1. HfCo2Si2(116) surface (space group I4/mmm, no. 139), no spin: DFT-r2SCAN surface energy per unit area 2.28 J/m²
2. Ca3Rh4Ge13 (space group Pm-3n), (100) surface, another cut: DFT-r2SCAN surface energy per unit area 0.90 J/m²
3. Pa3BrO8(001) surface (space group C2/m, no. 12): r²SCAN+rVV10 surface energy per unit area 0.46 J/m²
4. ordered IrTe1.5Se1.5(100) surface (space group Pmn21, no. 31): r²SCAN+rVV10 (remark: may be polar) surface energy per unit area 0.79 J/m²
5. BiTaO4 (space group Pnna), (101) surface: DFT-r2SCAN surface energy per unit area 0.84 J/m²
6. Gd3ZrO5N(010) surface (space group Cmc21, no. 36): DFT-r2SCAN surface energy per unit area 1.25 J/m²
7. Ag2BiBrClF3 (space group P-1), (010) surface: DFT-r2SCAN (remark: perhaps lowered by a distortion) surface energy per unit area 0.25 J/m²
8. Ba3Cu2ScInO5Te2(010) surface (space group Cmcm, no. 63): DFT-r2SCAN (remark: may be polar) surface energy per unit area 1.14 J/m²
9. K3Sc4Te8(0001) surface (space group R-3m, no. 166): r²SCAN+rVV10 surface energy per unit area 0.18 J/m²
10. Na3SeF(310) surface (space group Pm-3m, no. 221): DFT-r2SCAN surface energy per unit area 0.52 J/m²
11. Ba2NdFeO6(110) surface (space group Fm-3m, no. 225): r²SCAN+U surface energy per unit area 0.77 J/m²
12. orthorhombic CoP(101) surface: DFT-r2SCAN surface energy per unit area 1.36 J/m²
13. ordered Cu2Se2.5S0.5(021) surface (space group Pmmn, no. 59): DFT-r2SCAN surface energy per unit area 0.31 J/m²
14. TiTa3Si2(011) surface (space group F222, no. 22): DFT-r2SCAN surface energy per unit area 2.54 J/m²
15. Ag2HgSnSe3S(001) surface (space group Cm, no. 8): r²SCAN+rVV10 (remark: may be polar) surface energy per unit area 0.85 J/m²
16. PdRuTe4(100) surface (space group P21/c, no. 14): r²SCAN+rVV10 surface energy per unit area 0.63 J/m²
17. TaMo5HTe8(20-21) surface (space group P31, no. 144): DFT-r2SCAN surface energy per unit area 0.42 J/m²
18. Ca17AuMo5ReO36(110) surface (space group P1, no. 1): DFT-r2SCAN (remark: perhaps lowered by a distortion) surface energy per unit area 0.89 J/m²
19. TaNb2Re3(010) surface (space group Pm, no. 6): DFT-r2SCAN surface energy per unit area 2.92 J/m²
20. La3GaO6 (space group Cmc21), (221) surface: DFT-r2SCAN surface energy per unit area 0.97 J/m²
21. Ag2Cd2P3S9 (space group C2), (001) surface: DFT-r2SCAN surface energy per unit area 0.04 J/m²
22. ordered TiFe2Sn0.5Si0.5(113) surface (space group P4/mmm, no. 123): DFT-r2SCAN (remark: may be polar) surface energy per unit area 2.16 J/m²
23. Nb5VO15 (space group P-1), (100) surface: DFT-r2SCAN surface energy per unit area 0.86 J/m²
24. Lu2MnMo2O12(001) surface (space group Pbcn, no. 60): DFT-r2SCAN surface energy per unit area 0.55 J/m²